Simulation summary

r²SCAN+U+rVV10 run on NiAs2O4 (100) surface [P42/mbc, no. 135] finished: surface energy = 0.68 J/m2
r2SCAN run on GeSiO4 [P3121], (01-12) surface finished: surface energy = 1.02 J/m2
r2SCAN run on SrIr2Si2 (001) surface [P4/nmm, no. 129] finished: surface energy = 1.22 J/m2
r2SCAN run on pyrochlore Tl2Pt2O7 (331) surface (remark: may be polar) finished: surface energy = 1.62 J/m2
r2SCAN run on Na2Mo3Se4 (001) surface [P-1, no. 2] finished: surface energy = 0.43 J/m2
r2SCAN run on MnTi2O4 (021) surface [Pnnm, no. 58] finished: surface energy = 1.28 J/m2
r²SCAN+rVV10 run on GeTe3 (10-11) surface [P-3m1, no. 164] finished: surface energy = 0.30 J/m2
r2SCAN run on B8SbAs5P2 (012) surface [Pm, no. 6] finished: surface energy = 1.30 J/m2
r2SCAN run on Ta3B4 (001) surface [Immm, no. 71] finished: surface energy = 3.74 J/m2
r2SCAN run on PtIn (0001) surface [P6/mmm, no. 191] finished: surface energy = 1.07 J/m2
r²SCAN+rVV10 run on Tl3AgI4 (021) surface [Pmmn, no. 59] finished: surface energy = 0.29 J/m2
PBEsol run on Os2GeSi2 (100) surface [Pbcn, no. 60] (remark: may be polar) finished: surface energy = 2.29 J/m2
r2SCAN run on Ta2TeSe2 (10-1) surface [P21/m, no. 11] finished: surface energy = 0.17 J/m2
r2SCAN run on Ru2RhGe3 (201) surface [P212121, no. 19] finished: surface energy = 1.46 J/m2
r2SCAN run on Cu6InGe (111) surface [P4/mmm, no. 123] finished: surface energy = 1.14 J/m2
r2SCAN run on Zr5Al3C (11-22) surface [P63/mcm, no. 193] finished: surface energy = 1.85 J/m2
PBEsol run on CuSb [P63/mmc], (11-21) surface finished: surface energy = 0.74 J/m2
r2SCAN run on Ag4Cd2Al3 (131) surface [Amm2, no. 38] finished: surface energy = 0.68 J/m2
r²SCAN+rVV10 run on IrGe4As3 (001) surface [P1, no. 1] (remark: may be polar) finished: surface energy = 1.21 J/m2
r2SCAN run on Hf2Ta4Rh5Ir2Sb7 [P1], (031) surface (remark: may be polar) finished: surface energy = 1.82 J/m2
r2SCAN run on Zr2Pt2N (01-13) surface [P-3m1, no. 164] finished: surface energy = 1.32 J/m2
r2SCAN run on MgCu3 [R-3m], (01-12) surface finished: surface energy = 1.43 J/m2
r2SCAN run on CeTe2O6 (001) surface [P21/c, no. 14] finished: surface energy = 0.48 J/m2
r2SCAN run on Cs2SiI6 (111) surface [Fm-3m, no. 225] finished: surface energy = 0.07 J/m2
r2SCAN run on La3Mg4Cd4Hf2Ta3O24 (101) surface [P1, no. 1] finished: surface energy = 1.30 J/m2
r2SCAN run on Sr2SmNbO6 [P21/c], (11-3) surface finished: surface energy = 1.10 J/m2
r2SCAN run on TlAgMgHgS4 (001) surface [I-4, no. 82] finished: surface energy = 0.48 J/m2
r2SCAN run on Ni24Zn8N7 (100) surface [Pm-3m, no. 221] finished: surface energy = 1.51 J/m2
r2SCAN run on HgHf2Zr2N3 [P63/mmc], (0001) surface finished: surface energy = 1.61 J/m2
r2SCAN run on SrMgPI (11-20) surface [P3m1, no. 156] finished: surface energy = 0.53 J/m2
r2SCAN run on Ga2Nb5N4 (0001) surface [P-6m2, no. 187] finished: surface energy = 1.57 J/m2
r²SCAN+rVV10 run on InCl (211) surface [P4/nmm, no. 129] finished: surface energy = 0.25 J/m2